## TiSi (P63/mmc)
MACE-MPA-0 (machine-learned potential) results
energy relative to the Cmmm structure: 487.4 meV/atom

## TaBiO4 (I41/a)
PW91 results
energy relative to the Cmmm structure: -136.0 meV/atom

## FeCo (R-3m)
MACE-MPA-0 (machine-learned potential) results
energy relative to the Cmmm structure: 63.22 meV/atom

## V2S5 (I4/mmm)
DFT-r2SCAN results
remark: doubtful: it includes the strain energy of another functional's geometry
energy relative to the Cmmm structure: 135.5 meV/atom

## VW (R-3m)
PET-OMat-S (machine-learned potential) results
energy relative to the Cmmm structure: 359.7 meV/atom

## GaAl (R-3m)
DFT (LDA) results
remark: doubtful: it includes the strain energy of another functional's geometry
energy relative to the Cmmm structure: 3.55 meV/atom

## CuRu (Pm-3m)
DFT-PBE results
remark: doubtful: it includes the strain energy of another functional's geometry
energy relative to the Cmmm structure: 57.15 meV/atom

## MnMo (Pm-3m)
MACE-MPA-0 (machine-learned potential) results
energy relative to the Cmmm structure: 15.79 meV/atom

## Mg3ZnO4 (R-3m)
rigid-ion Morse (force field) results
energy relative to the Cmmm structure: -0.45 meV/atom

## TaBiSe4 (I41/a)
DFT (LDA) results
remark: doubtful: it includes the strain energy of another functional's geometry
energy relative to the Cmmm structure: 11.83 meV/atom

## Ta2O5 (I4/mmm)
DFT-r2SCAN results
remark: doubtful: it includes the strain energy of another functional's geometry
energy relative to the Cmmm structure: 154.9 meV/atom

## Co3Rh (Pm-3m)
DFT-PBEsol results
remark: doubtful: it includes the strain energy of another functional's geometry
energy relative to the Cmmm structure: -6.17 meV/atom

## InAu (Pm-3m)
rSCAN results
remark: doubtful: it includes the strain energy of another functional's geometry
energy relative to the Cmmm structure: 34.55 meV/atom

## Nb2O5 (I4/mmm)
SevenNet-0 (machine-learned potential) results
energy relative to the Cmmm structure: 87.22 meV/atom

## CuPt (Pm-3m)
MEAM (force field) results
energy relative to the Cmmm structure: 33.61 meV/atom

## CuCo (R-3m)
DFT (LDA) results
remark: doubtful: it includes the strain energy of another functional's geometry
energy relative to the Cmmm structure: -64.37 meV/atom

## TiMo (Pm-3m)
MACE-MPA-0 (machine-learned potential) results
energy relative to the Cmmm structure: 57.16 meV/atom

## Fe3Mn (P-6m2)
DFT-PBE results
remark: doubtful: it includes the strain energy of another functional's geometry
energy relative to the Cmmm structure: 111.0 meV/atom

## CoRh (R-3m)
PW91 results
remark: not the ground state; doubtful: it includes the strain energy of another functional's geometry
energy relative to the Cmmm structure: -138.8 meV/atom

## Ta2Se5 (I4/mmm)
r2SCAN+rVV10 results
remark: doubtful: it includes the strain energy of another functional's geometry
energy relative to the Cmmm structure: 185.4 meV/atom

## FeRu (Pm-3m)
WC results
remark: doubtful: it includes the strain energy of another functional's geometry
energy relative to the Cmmm structure: -99.45 meV/atom